orthorhombic Cu(NO3)2 (cupric nitrate) [Pmc21], (010) slab / r²SCAN+U+rVV10 / ionization potential: 7.8 eV
monoclinic ordered W0.5Mo0.5O3 [P21/c], (001) slab / r2SCAN meta-GGA / ionization potential: 8.1 eV
orthorhombic Ca3SiO [Pnma], (001) slab / r2SCAN meta-GGA / ionization potential: 1.9 eV
orthorhombic Pt2YK [Pmmn], (001) slab / r2SCAN meta-GGA / ionization potential: 2.0 eV
orthorhombic BiTlO3 [Pcca], (010) slab / r²SCAN+rVV10 / ionization potential: 4.3 eV
Be2SiS2Br4 [Ibam], (130) surface / r2SCAN meta-GGA / ionization potential: 6.6 eV
orthorhombic BiLaOS2 [Pmn21], (010) slab / r²SCAN+D4 / ionization potential: 5.4 eV
tetragonal AgHF2 (silver hydrogen fluoride) [P4/mbm], (001) slab / r2SCAN meta-GGA / ionization potential: 7.0 eV
rhombohedral Bi2Ag3K3 [R-3m], (0001) slab / r2SCAN meta-GGA / ionization potential: 3.1 eV
tetragonal CdPb2S2F2 [P42/nmc], (112) slab / r2SCAN meta-GGA / ionization potential: 5.4 eV
triclinic PaO4B [P-1], (100) slab / r²SCAN+rVV10 / ionization potential: 7.4 eV
monoclinic MnH4P2O8 [C2/c], (100) slab / r²SCAN+U+rVV10 / ionization potential: 7.5 eV
rhombohedral Cd2SrAs6O18 [R-3m], (11-23) slab / r²SCAN+rVV10 / ionization potential: 7.5 eV
rhombohedral Pt3Ba2O8 [R-3m], (0001) slab / r2SCAN meta-GGA / ionization potential: 1.8 eV
trigonal Bi2Ca4O9 [P-3c1], (0001) slab / r2SCAN meta-GGA / ionization potential: 4.5 eV
orthorhombic In3GeO6 [Cmc21], (110) slab / r2SCAN meta-GGA / ionization potential: 5.6 eV
GeSi3O8 [Cc], (010) surface / r2SCAN meta-GGA / ionization potential: 7.1 eV
monoclinic Bi2Si2O7 [C2/m], (010) slab / r2SCAN meta-GGA / ionization potential: 5.7 eV
orthorhombic Cd3Mg3Cs4Te8 [I222], (001) slab / r²SCAN+rVV10 / ionization potential: 3.3 eV
monoclinic Sn3Cu11Tl4O18 [C2/m], (001) slab / r²SCAN+U+rVV10 / ionization potential: 4.8 eV
CeThO4 [R-3m], (01-12) surface / r2SCAN meta-GGA / ionization potential: 6.2 eV
hexagonal NbTaNa2Te4 [P-6m2], (11-20) slab / r²SCAN+rVV10 / ionization potential: 4.0 eV
monoclinic AuCu2O4 [C2/c], (010) slab / r²SCAN+U+rVV10 / ionization potential: 5.6 eV
orthorhombic WO2 (tungsten dioxide) [Pna21], (100) slab / r²SCAN+U / ionization potential: 4.7 eV
Cs2PbS3 [C2/m], (010) surface / r2SCAN meta-GGA / ionization potential: 5.3 eV
tetragonal Hf2PbO6 [P42/mnm], (110) slab / r²SCAN+rVV10 / ionization potential: 7.2 eV
orthorhombic CuLuO3 [Pnma], (100) slab / r²SCAN+U+rVV10 / ionization potential: 6.4 eV
orthorhombic SrCaS2O8 [Pmmn], (100) slab / r2SCAN meta-GGA / ionization potential: 7.6 eV
calcite-type AlBO3 [R-3c], (10-14) surface / r2SCAN meta-GGA / ionization potential: 7.8 eV
Na3GaAs2 [Ibam], (010) surface / r2SCAN meta-GGA / ionization potential: 3.1 eV
orthorhombic InZnAsTe [Pmn21], (010) slab / r²SCAN+rVV10 / ionization potential: 5.2 eV
orthorhombic Cs2UO4 (cesium monouranate) [Cmmm], (010) slab / r²SCAN+rVV10 / ionization potential: 3.4 eV